TlBiS2 [R-3m] by GLLB-SC → electron effective mass m* 0.20 m_e
sellaite (MgF2) by PBE+D3(BJ) → electron effective mass m* 0.53 m_e
B3P2Sb [I-4m2, #119] by DFT-PBEsol (remark: doubtful) → electron effective mass m* 0.33 m_e
Ga2AlSb3 [I-4m2, #119] by DFT-PBEsol → electron effective mass m* 0.03 m_e
zinc-blende GaP [F-43m] by LAK → electron effective mass m* 0.32 m_e [measured: electron mass 0.35 m_e (zincblende, X minimum)]
CaCN2 [R-3m, #166], +0.8% (0001) biaxial strain by DFT-r2SCAN → electron effective mass m* 0.60 m_e
zinc blende InP [F-43m, #216], +3% strain applied along the [001] axis by SCAN → electron effective mass m* 0.07 m_e [measured: unstrained InP (F-43m): electron mass 0.077 m_e (conductivity)]
elpasolite Cs2NaYF6 by DFT-PBE → electron effective mass m* 0.46 m_e
Ga2AlP2As [P3m1, #156] by r2SCAN+rVV10 → electron effective mass m* 0.37 m_e
KAs4O6Br [P6/mmm, #191], in the KAs4O6Cl lattice by DFT-PBEsol → electron effective mass m* 0.39 m_e
fluorite CdF2 [Fm-3m] by DFT-PBE → electron effective mass m* 0.38 m_e [measured: electron mass 0.4 m_e]
w-BN [P63mc], +1.6% biaxial strain in the (11-20) plane, other dimensions held by GFN1-xTB (tight binding) → electron effective mass m* 1.38 m_e
zinc-blende CdTe [F-43m], +0.5% biaxial strain in the (001) plane by PBE+D3(BJ) → electron effective mass m* 0.06 m_e [measured: unstrained CdTe (F-43m): electron mass 0.11 m_e (298 K)]
B2AsSb [R3m, #160], +3% strain along [0001], no Poisson relaxation by DFT-r2SCAN → electron effective mass m* 0.30 m_e
CaZn2O3 [I4/mmm, #139] by DFT-PBE → electron effective mass m* 0.20 m_e
B2NP [P3m1, #156], biaxially strained by +1.5% in the (0001) plane, cell otherwise fixed by GFN1-xTB (tight binding) → electron effective mass m* 0.62 m_e